First-principles data

rev-vdW-DF2 run on Ti(C12H23P)2Cl4 in the solid state (where C12H23P has the SMILES string C1CCC(PC2CCCCC2)CC1), molecular crystal, space group P21/c, Z = 2 in the primitive cell finished: lowest optic mode frequency at the Brillouin-zone centre = 33 cm-1
rev-vdW-DF2 run on solid Cr(C5H4Me)2, molecular crystal, space group P21/c, Z = 4 in the primitive cell finished: lowest optic mode frequency at the Brillouin-zone centre = 26 cm-1